Calculated properties

chalcopyrite CuGaTe<sub>2</sub>; r2SCANh, of the electrons alone, at long wavelengths; optical anisotropy Δn: 0.002; index of refraction: 3.153; vs measured: refractive index = 3.3 (chalcopyrite)
La7Rh5 [C2/m]; PBEsol with the coupling to phonons; linear specific heat coefficient: 26.18 mJ/(mol K²)